{"formula": "tungstic oxide (WO₃)", "sg": "Pmmn", "case": "Nb-for-W substitution, doped at 1 in 8, biaxially strained by -1% in the (100) plane", "xc": "DFT (PBEsol)", "remark": "doubtful: the moment doesn't fit the electron count, so bands are partly filled on this k-mesh", "computed largest gap near EF [eV]": 0.765, "computed highest occupied to lowest unoccupied eigenvalue gap [eV]": 0.000, "experimental value": "undoped WO3 (P21/c): band gap = 2.7 eV (indirect)"}
{"formula": "Ga₃PAs₂(101̄0)", "sg": "P6₃mc", "case": "6.8 Å thick film", "xc": "DFT (PBEsol)", "average nearest-neighbor distance [Å]": 2.365, "geometric slab thickness excluding atomic radii [Å]": 5.173, "separation of the closest pair of atoms [Å]": 2.262}
{"formula": "TaNb2CN2", "sg": "P3m1", "xc": "DFT (PBE)", "length of lattice vector a [Å]": 2.990, "c lattice constant [Å]": 8.625}
{"formula": "SnGeSSe", "sg": "Pm", "xc": "r2SCAN+rVV10", "computed largest gap near EF [eV]": 0.819, "computed highest occupied to lowest unoccupied eigenvalue gap [eV]": 0.819}
{"formula": "SnSiO₄", "sg": "C222₁", "case": "neutral Si monovacancy, 24-site supercell", "xc": "DFT (PBE)", "remark": "doubtful", "maximum local spin moment [Bohr magnetons]": 0.865}
{"formula": "LiRhAl₂ intermetallic", "sg": "Fm3̄m", "case": "(110)-oriented surface, 12.7 Å thick film", "xc": "DFT (PBEsol)", "surface energy γ [J/m^2]": 1.50}
{"formula": "Si₃C₂Ge(110)", "sg": "C222₁", "case": "9.1 Å thick film", "xc": "DFT (PBEsol)", "surface energy γ [J/m^2]": 1.37}
{"formula": "Zn₂SeTe(112̄0)", "sg": "R3m", "case": "8.4 Å thick film", "xc": "PET-MAD-S 1.6+D3(BJ) (machine-learned potential)", "surface energy γ [J/m^2]": 0.48}
{"formula": "NbRu2Al", "sg": "P4/mmm", "case": "(110) surface, 6.5 Å film", "xc": "MS2", "workfunction [eV]": 4.69}
{"formula": "hafnium zirconate (HfZrO₄)", "sg": "Pc", "case": "(010)-oriented surface, 5.0 Å thick film", "xc": "DFT (PBEsol)", "surface energy γ [J/m^2]": 1.71}
{"formula": "tin silicide (SnSi₃)", "sg": "Cm", "xc": "hybrid DFT (HSE06)", "computed E_gap [eV]": 0.72}
{"formula": "willemite-II Si3N4", "sg": "I-43d", "case": "O substituting for N, 1 in 16", "xc": "DFT (PBE)", "substitution energy [eV]": 0.80}
{"formula": "AgGa₂ intermetallic", "sg": "P4/mmm", "xc": "DFT (PBE)", "length of lattice vector a [Å]": 3.019, "c lattice constant [Å]": 6.214}
{"formula": "hexagonal FeGe", "sg": "P6/mmm", "case": "(10-10) surface, 14.3 Å film", "xc": "DFT (PBE)", "total magnetic moment per atom [Bohr magnetons per atom]": 0.78}
{"formula": "WSiC₂", "sg": "P6₃mc", "xc": "PET-MAD-S 1.6 (machine-learned potential)", "elastic tensor component C44 [GPa]": 81.19}
{"formula": "3C-elemental silver", "case": "neutral single vacancy, 27-site supercell", "xc": "SCC-DFTB (tight binding)", "electronic DOS in a window of about ±0.4 eV centered on the Fermi energy [states/eV per atom]": 0.331}